## alpha-Al$_2$O$_3$ (#167), complex formed by a Hf dopant on an Al site and a Mg dopant on an Al site (Hf$_\text{Al}$–Mg$_\text{Al}$), charge -1, spin 1/2, about C3 symmetry, nucleus: Al with 6 O at 1.86 to 1.99 Å, 3.73 Å from the atom with the most spin
HSE06 results
e²qQ/h of ²⁷Al: 2.70 MHz
asymmetry parameter of the electric-field-gradient (EFG) tensor: 0.00
spin-up minus spin-down electron count in the atom's Voronoi cell: 0.013 electrons
p-projected spin magnetization within the atom's PAW sphere: 0.001 electrons
d-orbital spin population in the atom's PAW sphere: 0.001 electrons